{"compound": "V2PdNi3", "space_group": "P4/mmm", "method": "r²SCAN", "incompressibility [GPa]": 217}
{"compound": "InGeS3", "space_group": "P-31m", "method": "rev-vdW-DF2", "incompressibility [GPa]": 33}
{"compound": "Ag2PbSe3", "space_group": "Cmc2_1", "method": "MACE-MPA-0 (machine-learned potential)", "incompressibility [GPa]": 42}
{"compound": "La6YSe8", "space_group": "Fm-3m", "method": "PET-OMat-S (machine-learned potential)", "incompressibility [GPa]": 58}
{"compound": "ordered In0.5Al0.5BN2", "space_group": "P3m1", "method": "MACE-MPA-0 (machine-learned potential)", "incompressibility [GPa]": 213}
{"compound": "Ir4Au5Ni", "space_group": "P4/mmm", "method": "SevenNet-0 (machine-learned potential)", "incompressibility [GPa]": 198}
{"compound": "Ag3AuSb4Te4", "space_group": "P-1", "system": "P-1 order with 50% unlike pairs", "method": "PET-OMat-S (machine-learned potential)", "incompressibility [GPa]": 27}
{"compound": "LaFe2BiO6", "space_group": "R-3", "method": "PET-OMat-S (machine-learned potential)", "remark": "not the ground state", "incompressibility [GPa]": 120}
{"compound": "Ir5Au", "space_group": "P4/mmm", "method": "PET-OMAD-S (machine-learned potential)", "incompressibility [GPa]": 306}
{"compound": "NaCl-type CuO", "method": "GGA-PBEsol", "incompressibility [GPa]": 208}
{"compound": "CSi4", "space_group": "I4_1/amd", "method": "PET-MAD-S 1.6 (machine-learned potential)", "incompressibility [GPa]": 117}
{"compound": "ordered Si0.5Ge0.5O2", "space_group": "I-4", "method": "vdW-DF-cx", "incompressibility [GPa]": 37}